Simulation summary

Formula, Space group, Theory, Directional harmonic mean hole mass ⟨1/mh*⟩⁻¹ [m_e]
rutile hafnium oxide, #136, r2SCAN+rVV10, 1.912
rock-salt CaS, Fm-3m, PBE, 0.502